First-principles data

HSE06 gives ScCuSn [F-43m] a computed band gap of 0.00 eV.

r²SCAN predicts that a (10-1)-oriented surface of NaLiLu2(NO3)8 [No. 1] has a surface energy of 0.25 J/m2.

r²SCAN gives Ca3Y2Sb4 [P21/c] a density of 4.82 g/cm³, an energy above competing phases of 25 meV/atom and a cohesive energy of 4.03 eV/atom.

r2SCAN+U gives Cu3Ge2Os2O12 [No. 201] a largest atomic moment of 1.29 μB, a magnetisation of 0.18 T and a lead of parallel spins over the best other order of -130 meV per magnetic atom.

r²SCAN gives AgF2 [No. 71] a largest atomic moment of 0.53 μB, a magnetisation of 0.00 T and a lead of parallel spins over the best other order of -26 meV per magnetic atom. Experiment gives AgF2 (orthorhombic, Pbca) an ordered moment of 0.66 μB (for Ag, 4.2 K).

r²SCAN gives Sc2Mn3Ru [No. 194] (remark: the magnetic order is undecided) a net moment of 0.00 μB/atom.

r2SCAN+U gives Mn2IrO6 [No. 136] a density of 7.37 g/cm³, an energy above competing phases of 6 meV/atom and a states at Fermi level of 0.15 per eV per atom.

anisotropic Eliashberg theory in PBEsol predicts that Nb3Pd [Pm-3n] has a superconducting temperature by anisotropic Eliashberg theory of 20.5 K.

r2SCAN+rVV10 predicts that PtGaTaTe5 [No. 12] has a volume of 29.1 Å³/atom.

r²SCAN gives Ba2Ga4Ge13 [No. 227] (no spin) a density of 5.28 g/cm³ and a cohesive energy of 3.71 eV/atom.

r²SCAN predicts that Ti5Mo3Fe11 [P-6m2] has a net moment of 0.00 μB/atom.

diffusion Monte Carlo on cohesion (with LDA's fixed nodes, against r2SCAN) gives rock-salt CsF [Fm-3m] a correction by diffusion Monte Carlo to the cohesive energy of 0.03 eV per atom.

r2SCAN+U predicts that BiCuMnGeO6 [No. 62] (remark: with a gain too small to trust) has a twist of the spin spiral of 127 ° per nm, a period of the spin spiral of 28 Å and an angle from collinear of the spiral's nearest spins that turn of 34 °.

r²SCAN gives a (20-21)-oriented surface of ThMn2Al3 [No. 191] a surface energy of 1.61 J/m2.

r²SCAN gives a (01-12)-oriented surface of delafossite AgScO2 an ionization energy of 5.43 eV.

r²SCAN predicts that Ba2Fe3IrAs4 [No. 129] has a bulk modulus of 61 GPa.

r²SCAN predicts that CaSiO2 [No. 74] has a volume of 13.6 Å³/atom.

r²SCAN gives a (021)-oriented surface of Fe3CoAl4 [No. 65] a surface energy of 2.01 J/m2.

r2SCAN+rVV10 predicts that LiSrCuSnSe4 [No. 82] has a shear modulus of 17 GPa and a Young's modulus of 45 GPa.

r2SCAN+rVV10 gives Cd2Ga3P3Se2 [P63/mmc] a net moment of 0.00 μB/atom.

r²SCAN predicts that CoIrBe2 [No. 225] (remark: the magnetic order is undecided) has a largest atomic moment of 1.37 μB, a magnetisation of 0.00 T, a size of the spin polarisation at Fermi level of 0.00 % and a lead of parallel spins over the best other order of -39 meV per magnetic atom.

r2SCAN+U predicts that NiIn2O5 [No. 14] has an energy of formation of -1.29 eV/atom.

DD-r2SCANH with spin-orbit coupling gives SrZrO3 [P21/c] an excess of the least direct gap over the band gap by DD-r2SCANH of 0.14 eV.

HSE06 predicts that BaFe2O3 [No. 141] has a computed least direct gap of 2.15 eV, a density of 5.30 g/cm³ and an energy above competing phases of 107 meV/atom.